Task: estimate the MACE-MPA-0+D3(BJ) (machine-learned potential) result for Si3GeO8 [P1].
Answer: E_f -2.68 eV per atom

Q: What does HSE06 give for trigonal InAl5AsSb5 [P3m1]?
A: The E_f is -0.31 eV per atom.

Q: What does r²SCAN+rVV10 give for trigonal SnWSe2Te2 [P3m1]?
A: The E_f is -0.12 eV per atom.

Q: What does PBEsol give for orthorhombic NbVPd8 [Cmmm]?
A: The E_f is -0.20 eV per atom.

Q: What does rev-vdW-DF2 give for tetragonal Hf2TaInC [P4/mmm] (remark: doubtful: it includes the strain energy of another functional's geometry)?
A: The E_f is -0.40 eV per atom.

Task: estimate the HSE06 result for monoclinic In4AlGaN6 [Pm].
Answer: E_f -0.22 eV per atom

Q: What does PET-MAD-S 1.6 (machine-learned potential) give for monoclinic In3BAs3Sb [Pm]?
A: The E_f is -0.01 eV per atom.

Task: estimate the r²SCAN result for orthorhombic NaLi2Bi [Immm].
Answer: E_f -0.60 eV per atom

Task: estimate the PBEsol result for CsRbThGeS4 [P2/m].
Answer: E_f -1.32 eV per atom

Q: What does r²SCAN give for tetragonal In4SbPBi2 [I-4]?
A: The E_f is -0.17 eV per atom.

Task: estimate the SCAN result for cubic MgVFe4 [F-43m] (remark: doubtful: it includes the strain energy of another functional's geometry).
Answer: E_f -0.03 eV per atom

Task: estimate the RPA@r²SCAN result for tetragonal YGe2 [I4/mmm] (remark: doubtful: it includes the strain energy of another functional's geometry).
Answer: E_f -0.40 eV per atom

Q: What does r²SCAN give for hexagonal RbCsSc2Se4 [P-6m2]?
A: The E_f is -1.86 eV per atom.

Q: What does r²SCAN+D3(BJ) give for I4BrCl [P1]?
A: The E_f is -0.38 eV per atom.

Q: What does r²SCAN+rVV10 give for tetragonal Tl2MnSnTe4 [I-42m] (remark: doubtful: it includes the strain energy of another functional's geometry)?
A: The E_f is -0.39 eV per atom.

Q: What does r²SCAN+SOC give for tetragonal SrCd2PtPb [I4mm]?
A: The E_f is -0.47 eV per atom.

Task: estimate the optB86b-vdW result for tetragonal In3BP4 [P-4m2] (remark: doubtful: it includes the strain energy of another functional's geometry).
Answer: E_f 0.03 eV per atom

Task: estimate the PBEsol result for KRb3BeP2 [R3m].
Answer: E_f -0.34 eV per atom

Task: estimate the SevenNet-0 (machine-learned potential) result for D0a MoNi3.
Answer: E_f -0.16 eV per atom

Q: What does PBEsol give for rhombohedral LaBiGa2O6 [R3]?
A: The E_f is -2.16 eV per atom.

Task: estimate the PET-OMat-S (machine-learned potential) result for cubic NaCaSb [F-43m].
Answer: E_f -0.76 eV per atom

Q: What does PBEsol give for cubic MgRhPdGa [F-43m]?
A: The E_f is -0.69 eV per atom.

Task: estimate the r²SCAN result for Cs2Li2SnO4 [C2/m].
Answer: E_f -1.77 eV per atom

Q: What does r²SCAN give for monoclinic Cu4AlGaS6 [Cm]?
A: The E_f is -0.68 eV per atom.

Q: What does BLYP give for trigonal MgLaCu2Ge2 [P-3m1]?
A: The E_f is -0.46 eV per atom.

Q: What does r²SCAN+rVV10 give for trigonal ZrTiSe2Te2 [P3m1]?
A: The E_f is -1.18 eV per atom.

Q: What does r²SCAN give for BaZrN2 [I-42d]?
A: The E_f is -1.50 eV per atom.

Task: estimate the PET-MAD-S 1.6 (machine-learned potential) result for rhombohedral Mg7Se3Te4 [R3m].
Answer: E_f -1.23 eV per atom

Task: estimate the HSE06 result for cubic NaCaCdBi [F-43m].
Answer: E_f -0.49 eV per atom

Task: estimate the LDA result for monoclinic Al3SeS [P2/m].
Answer: E_f -0.44 eV per atom

Q: What does PET-OMat-S (machine-learned potential) give for CaYSb [P4/nmm]?
A: The E_f is -0.80 eV per atom.

Task: estimate the r²SCAN+rVV10 result for trigonal Ti3SO5 [P31m] (remark: doubtful: it includes the strain energy of another functional's geometry).
Answer: E_f -2.95 eV per atom